Simulation summary

rev-vdW-DF2 predicts that bond scission in SiH₂CH₃* yielding SiHCH₃* + H* on Si-terminated HfSi(210) (axes chosen so that b < c < a) has a dTS(Si-H), breaking bond of 2.00 Å, a ν‡ (magnitude of the imaginary frequency, fixed slab) of 556 cm⁻¹, a Bader charge on the adsorbate in the transition state (net) of -0.65 e and a change in forward activation energy on including zero-point energy of -0.08 eV. rev-vdW-DF2 gives the reaction SiH3Cl* → SiH2Cl* + H* on Si-terminated TaSi2(10-12) precovered with 3.9 N(CH3)2 per nm² (1.53 nm² cell) (remark: the saddle has no imaginary mode on a rigid slab; the layer rearranges into a higher form than its reference, and a lower one may exist) a dTS(Si-H), breaking bond of 2.37 Å, a Bader charge on the adsorbate in the transition state (net) of -0.93 e and a change in forward activation energy on including zero-point energy of -0.08 eV. rev-vdW-DF2 predicts that Si₃H₈* → SiH₃SiHSiH₃* + H* on Si-terminated IrSi(011) (b < a < c) with 7.6 Si nm⁻² preadsorbed (1.57 nm² cell) has a dTS(Si-H), breaking bond of 1.65 Å, a ν‡ (magnitude of the imaginary frequency, fixed slab) of 84 cm⁻¹, a Bader charge on the adsorbate in the transition state (net) of -0.22 e and a change in forward activation energy on including zero-point energy of -0.05 eV.